Calculated properties

At the r²SCAN+rVV10 level, CaTiO3 perovskite ((110) film clamped to the lattice of SrRuO3, space group Pna21) (remark: not checked against measurements) shows a mean bond length of Ca of 2.480 Å, a shortest bond of Ca of 2.337 Å, an effective coordination number of Ca of 7.6, a largest displacement of Ca from its ideal site of 0.29 Å, a mean bond length of Ti of 1.956 Å and a shortest bond of Ti of 1.867 Å.

At the LAK on r²SCAN geometries level, a Zn atom (bonded to 3 O; to 4 O without the defect; 3.52 Å from the defect) at an O vacancy holding one H (charge -1; as H on metal; the missing O was bonded to 1 In and 3 Zn; nearest metals Zn at 1.9 Å, Zn at 2.0 Å, Zn at 2.1 Å, In at 2.1 Å and Zn at 3.0 Å) in amorphous In-Zn mixed oxide with a molar In-to-Zn ratio of 1:3 (remark: such values missed their lab check; a learned potential made the glass; it may ionize in a larger cell; metals trap two of the electrons, and in HSE06 such forms are almost never as stable as charge +1) shows a quadrupole coupling C_Q of ⁶⁷Zn of -20.8 MHz.